First-principles data

According to HSE06 ΔSCF on r2SCAN+rVV10 geometries, a Co atom (in C2CoNO3; bonded to N and 2 C, and to N of the surface) of the adsorbed product of the step Co(CO)3(NO) → Co(CO)2(NO)* + CO on β-Si3N4(0001) with 6.0 NH2 and 6.0 NH per nm² (coverage 0.67 per nm²) (remark: not checked against measurements; the product may have lower forms; less sure, as electrons probably drifted into a level that the hole pulls down; less sure for a transition metal in a compound) has a Co 2p3/2 BE relative to that of Co coordinated to N and 3 C in Co(CO)₃(NO) vapor of -2.99 eV.
At the RPBE ΔSCF on r2SCAN+rVV10 geometries level, a surface Co atom (bonded to 9 Co, and to F of the adsorbate; 0.2 Å above the adsorbate-free surface's top heavy atom; one of 2 alike) beside intact adsorbed HfF4 on clean (0001) surface of cobalt (surface concentration Γ = 1.19 nm⁻²) (remark: its lab check passed, but had no case like this; about the mean of a spin-split line) shows a Co 2p3/2 binding energy shift relative to the substrate peak of -0.13 eV.